First-principles data

crystal; space group; theory; result
As3Cu2Ge2P; C2; r2SCAN meta-GGA; "average Bader volume of Cu 15.1 Å3; average Bader volume of Ge 18.7 Å3; average Bader volume of As 24.7 Å3; average Bader volume of P 22.7 Å3"
O6Sr3Tc; P21/c; r2SCAN meta-GGA; "average Bader volume of Sr 16.5 Å3; average Bader volume of Tc 8.9 Å3; average Bader volume of O 14.6 Å3"
K2MgSe6U2; C2/m; r²SCAN+rVV10; "average Bader volume of K 22.2 Å3; average Bader volume of Mg 6.5 Å3; average Bader volume of U 20.7 Å3; average Bader volume of Se 39.0 Å3"
double perovskite In2MnNiO6; -; r²SCAN+U; "average Bader volume of Ni 8.4 Å3; average Bader volume of Mn 6.6 Å3; average Bader volume of In 11.3 Å3; average Bader volume of O 11.1 Å3"
AlLaNPt; P4/nmm; r2SCAN meta-GGA; "average Bader volume of La 20.9 Å3; average Bader volume of Pt 26.2 Å3; average Bader volume of Al 5.1 Å3; average Bader volume of N 17.9 Å3"
Cl8Ga2Mn; Pc; r²SCAN+U+rVV10; "average Bader volume of Mn 11.4 Å3; average Bader volume of Ga 11.0 Å3; average Bader volume of Cl 30.9 Å3"
Fe5K17O16; Cm; r²SCAN+U; "average Bader volume of K 20.6 Å3; average Bader volume of Fe 9.8 Å3; average Bader volume of O 18.8 Å3"
CdCoTeO6; P-31c; r²SCAN+U; "average Bader volume of Cd 14.2 Å3; average Bader volume of Co 6.6 Å3; average Bader volume of Te 8.6 Å3; average Bader volume of O 12.7 Å3"
Pa2Rb2S5; Cmce; r²SCAN+rVV10; "average Bader volume of Rb 27.2 Å3; average Bader volume of Pa 19.1 Å3; average Bader volume of S 27.9 Å3"
Al8Ca3Y; P3m1; r2SCAN meta-GGA; "average Bader volume of Ca 14.4 Å3; average Bader volume of Y 17.9 Å3; average Bader volume of Al 23.8 Å3"
Ni4Si2Zr3; P-62m; r2SCAN meta-GGA; "average Bader volume of Zr 13.4 Å3; average Bader volume of Ni 14.0 Å3; average Bader volume of Si 18.2 Å3"
MoFe4Al3; P4/mmm; r2SCAN meta-GGA; "average Bader volume of Mo 15.8 Å3; average Bader volume of Fe 16.0 Å3; average Bader volume of Al 7.6 Å3"